DFT results

Mg14AlBi in P-6m2
functional: r2SCAN meta-GGA
calculated E_gap: 0.00 eV

Mg3Ni3MnO8 in No. 166
functional: HSE06 hybrid DFT
calculated E_gap: 3.58 eV

CaBe2P2 in P-3m1
functional: r2SCAN meta-GGA
calculated E_gap: 1.00 eV

CuMg2InSe4 in No. 8
functional: HSE06 hybrid DFT
calculated E_gap: 1.03 eV

Ca3Co2O7 in No. 36
functional: HSE06 hybrid DFT
calculated E_gap: 1.69 eV

marcasite-type RuP2 in No. 58
functional: HSE06 hybrid DFT
calculated E_gap: 1.05 eV
observed: optical gap 0.8 eV (300 K, direct)

C6H3O4N2Cl in C2/c
functional: HSE06 hybrid DFT
calculated E_gap: 3.45 eV

BaZn2O3 in No. 71
functional: HSE06 hybrid DFT
calculated E_gap: 3.16 eV

Zn2TeSe in P-4m2
functional: HSE06 hybrid DFT
calculated E_gap: 1.94 eV
observed: ZnSe0.5Te0.5 (alloy, F-43m): band gap 2.12 eV

V3MoO6 in No. 33
functional: r2SCAN+U
calculated E_gap: 0.80 eV

TaMn2Al5 in No. 139
functional: r2SCAN meta-GGA
calculated E_gap: 0.00 eV

LiCrSnO4 in No. 74
functional: HSE06 hybrid DFT
calculated E_gap: 4.10 eV

Ba2CaMoO6 in No. 225
functional: HSE06 hybrid DFT
calculated E_gap: 3.46 eV

CaMgTe2 in No. 166
functional: HSE06 hybrid DFT
calculated E_gap: 2.37 eV

WGe2 in No. 139
functional: r2SCAN meta-GGA
calculated E_gap: 0.00 eV

Pr5Fe2B6 in No. 166
functional: r2SCAN meta-GGA
remark: 4f levels left out
calculated E_gap: 0.00 eV

Ba7Hf(BO3)6 in R-3
functional: HSE06 hybrid DFT
calculated E_gap: 6.00 eV

KNa3Al4Si4O16 in No. 4
functional: HSE06 hybrid DFT
calculated E_gap: 6.55 eV

Tc2Co3Al in No. 65, ISPIN = 1
functional: r2SCAN meta-GGA
calculated E_gap: 0.00 eV

Zn5Te4Se in P3m1
functional: HSE06 hybrid DFT
calculated E_gap: 1.51 eV

Hg2CdTe2S in No. 44
functional: r2SCAN+rVV10
calculated E_gap: 0.00 eV

PON9 in No. 14
functional: GW (G₀W₀@r2SCAN)
calculated E_gap: 7.86 eV

K2PtAs2 in No. 63
functional: HSE06 hybrid DFT
calculated E_gap: 0.97 eV

Mg2HgTe2Se in No. 36
functional: G0W0 with spin-orbit coupling
calculated E_gap: 2.43 eV

Ba2HgS3 in No. 62
functional: HSE06 hybrid DFT
calculated E_gap: 2.32 eV

Zn8Te7S in P-42m
functional: HSE06 hybrid DFT
calculated E_gap: 2.23 eV

Hg2CdTe2Se in No. 36
functional: HSE06 hybrid DFT
calculated E_gap: 0.42 eV

Al2Te2Se in Imm2
functional: HSE06 hybrid DFT
calculated E_gap: 2.79 eV

Mg2Si2SbP3 in C2
functional: r2SCAN meta-GGA
calculated E_gap: 1.29 eV

NaLiB2N2H10 in P-1
functional: HSE06 hybrid DFT
calculated E_gap: 5.56 eV

SiAsTe3 in No. 148
functional: HSE06 hybrid DFT
calculated E_gap: 1.03 eV

senarmontite (Sb2O3)
functional: HSE06 hybrid DFT
calculated E_gap: 4.34 eV
observed: band gap 4.2 eV (senarmontite)